DFT results

r2SCAN+rVV10//rev-vdW-DF2 run on NH2NH/Ru(0001) precovered with dmpd at a density of 1.3 nm⁻², 1.59 nm² cell, dmpd: 2,4-dimethylpentadienyl (remark: the same calculation in rev-vdW-DF2 missed its lab check on clean surfaces; the clean surface's cell may differ in width) finished: change in adsorption energy from the clean surface (positive if weaker) = 0.30 eV
rev-vdW-DF2 run on SiH3N(CH3)2 adsorbed on Si-terminated TaSi2(10-12) precovered with 3.9 N(CH3)2 per nm², 1.53 nm² cell (remark: this method missed its lab check on clean surfaces; an adsorbed state may be short-lived; it may split as it lands; it binds differently on the clean surface) finished: change in adsorption energy from the clean surface (positive if weaker) = 1.29 eV
r2SCAN+rVV10//rev-vdW-DF2 run on Ni(CH2CHCH2)2 on δ-Ni2Si(100) in the b < a < c setting, Ni-terminated, precovered with Si (13.4 nm⁻²), lateral cell area: 1.05 nm² (remark: the same calculation in rev-vdW-DF2 missed its lab check on clean surfaces; the surface itself rearranges; the clean surface was searched harder than the layer; it binds differently on the clean surface) finished: change in adsorption energy from the clean surface (positive if weaker) = -0.15 eV
RPBE//rev-vdW-DF2 run on adsorbed MoO2Cl2 on tetragonal MoSi2(112) (Si termination, 5.6 I/nm² preadsorbed), lateral cell area: 1.24 nm² (remark: the same calculation in rev-vdW-DF2 missed its lab check on clean surfaces; the surface itself rearranges; the layer rearranges into a higher form than its reference, and a lower one may exist; an adsorbed state may be short-lived; the search may have missed a lower arrangement of the layer) finished: change in adsorption energy from the clean surface (positive if weaker) = 2.43 eV